When hexagonal Zr₄HgGeC₂ [P6̄m2] is calculated with GGA-PBEsol, the volume is 16.9 Å³ per atom.
We ran SevenNet-l3i5 (machine-learned potential) on trigonal Ag₂Cu₇Sn₂Sb [P3m1] and found that its volume is 15.9 Å³ per atom.